Computed values

bond cleavage in HCHO* yielding CH₂* and O* on the (0001) facet of Ru after preadsorption of 1.9 C5H4Et per nm², periodic surface cell of 1.59 square nanometres by harmonic transition-state theory on rev-vdW-DF2 (remark: this method missed its lab check on clean surfaces' barriers; any barrier to entering the layer is left out) => log10 γ (reaction probability per gas-phase collision with the surface, no blocking by the layer, 300 °C) -0.6
HfSiO4 [I41/amd], vacancy of Hf next to interstitial H, charge 0, spin 1/2, about C1 symmetry, nucleus: O with 1 Si at 1.61 Å and 2 Hf at 2.13 to 2.27 Å, 2.73 Å from the atom with the most spin by HSE06 (remark: this charge is never the stable one) => ¹⁷O A-tensor eigenvalue of smallest magnitude 3.13 MHz, principal component of A(¹⁷O) with the second-largest magnitude 3.32 MHz, ¹⁷O principal hyperfine coupling constant (largest in magnitude) -11.7 MHz, core-polarization contribution to the ¹⁷O isotropic hyperfine coupling constant 3.89 MHz
W [Im-3m], in tension along [111], other stresses relaxed by r²SCAN => minimum phonon frequency over q-points commensurate with a small supercell at a tensile strain of 22.5% (excluding acoustic modes at Γ, imaginary given as negative) 2.25 THz
a 4-atom Fe cluster on bare monoclinic HfO2(-111), lowest flat-lying form by r2SCAN+rVV10 => minimum intra-cluster Fe-Fe bond length 2.26 angstrom, distance to the nearest surface O atom 1.95 angstrom, total Bader charge of the cluster 0.69 e, Hirshfeld-partitioned net spin moment on the supported cluster 12.3 μ_B, adhesion energy relative to the free cluster frozen in its supported geometry (positive = bound) 5.26 eV
H elimination from cyclo[CH₂CH₂CH₂CHCHCH]* on Rh(211) to give chd* + H*, chd: 1,3-cyclohexadiene by harmonic transition-state theory on optB88-vdW//rev-vdW-DF2 (remark: the same calculation in rev-vdW-DF2 missed its lab check on barriers) => log10(k1/s⁻¹), forward step, T = 200 °C 9.6, log10(k1/s⁻¹), forward step, T = 300 °C 10.2, log10(k1/s⁻¹), forward step, T = 400 °C 10.6, common logarithm of the rate constant of the back reaction in s⁻¹ per site, at 300 °C and unit coverages 6.7
OH-covered wurtzite CoO(0001) (5.7 bridging OH/nm²) as a model for the native oxide on Co, tricarbonyl(2,3-dimethylbutadiene)ruthenium adsorbed, 10 Pa gas pressure, 1.40 nm² cell by transition-state theory on rev-vdW-DF2//r2SCAN+rVV10 (remark: not checked against measurements; this method nearly closes the oxide's gap) => log10 of the equilibrium fractional coverage of the molecular (non-dissociated) precursor state at 250 °C, ignoring its reactions -9.9
attack of aqueous OH⁻ on the SiGe cluster model Ge(SiH₃)₂(OH)-GeH₃ with cleavage of the Ge–Ge bond, 3 additional explicit water molecules, 1 M etchant, associative mechanism by ωB97M-V/C-PCM//B3LYP-D4 (remark: this method missed its lab check; the change with temperature is unreliable; ωB97M-V's barriers for Ge and SiGe are far above those from measured etch rates) => log10 of the Eyring rate constant per bond (s⁻¹) at 80 °C and 1 M etchant -0.8
a free-standing (100) film of 8 cation layers cut from tetragonal (P42/nmc) ZrO2, indexed on a 3.6 × 3.6 × 5.2 Å cell, with 5 H2O taken up on each face per 37 Å² cell by r2SCAN+rVV10 (remark: not checked against measurements; some molecules are loosely bound and turn easily; sensitive to the arrangement of H; the k-mesh can miss a band edge) => electron affinity (EA) based on the bulk conduction band edge, averaged over the top and bottom surfaces 1.50 eV
amorphous SiO2 with 4.1 OH per nm², etch step (*O)3SiF + PF3(g) → (*O)2SiF2 + *OPF2 (PF3 breaking the Si-O back bond), at the Si that starts bonded to F at 1.58, O at 1.60, O at 1.61 and O at 1.63 Å, whose 1.63 Å bond breaks, 1.45 nm² cell by transition-state theory on HSE06-D3(BJ)//r2SCAN+rVV10 with a ωB97M-V cluster correction (remark: r2SCAN+rVV10 missed its lab check on barriers; one patch of a glass that a learned potential made; one site of one small amorphous model; the reference surface relaxed to a lower form; the surface is metastable, as it has a lower form) => log₁₀ of the barrier-crossing rate (s⁻¹ per free site) from the gas phase at 25 °C and 1 Torr -28.6, log₁₀ of the barrier-crossing rate (s⁻¹ per free site) from the gas phase at 250 °C and 1 Torr -16.1, log₁₀ of the barrier-crossing rate (s⁻¹ per free site) from the gas phase at 600 °C and 1 Torr -9.3, log10 of the rate constant in s⁻¹ for passage from the adsorbed state through the TS at 25 °C -24.6, log10 of the rate constant in s⁻¹ for passage from the adsorbed state through the TS at 250 °C -9.4, log10 of the rate constant in s⁻¹ for passage from the adsorbed state through the TS at 600 °C -1.3
(0001) slab in vacuum with 2 cation layers cleaved from bulk wurtzite AlN (space group P6_3mc), 2×2 cell, with 3 × (OH⁻ added on the positive face and H⁺ added on the negative face) per 33 Å² cell, faces named by its polarization as cut by r2SCAN+rVV10 (remark: not checked against measurements; the film left that phase as it relaxed, and what it became depends on the search; the phase may yet survive in DFT) => excess stress per surface in the direction of the 6.20 Å cell edge (positive values tensile) 2.36 N/m, excess in-plane normal force per unit width per face perpendicular to the 6.20 Å cell edge (positive in tension) 2.41 N/m, absolute in-plane excess shear stress per surface parallel to the 6.20 Å cell edge 0.12 N/m
SrTiO₃ (perovskite, 8 f.u.) with 1 N-for-O and 1 F-for-O substitutions, stress-free P1 structure, lowest-energy arrangement identified by DD-PBE0 on r2SCAN+rVV10 geometries (remark: not checked against measurements; its symmetry isn't settled) => theoretical band gap 3.2 eV
one Re atom on free-standing single-layer h-BN with a one-ring hole of six atoms, mono-H-terminated at its 6 rim atoms by RPBE on r2SCAN+rVV10 geometries (remark: the same calculation in r2SCAN+rVV10 missed its lab check; a lower state that displaces an atom of the sheet isn't counted) => most favorable site energy, adatom on the perfect sheet as reference 0.18 eV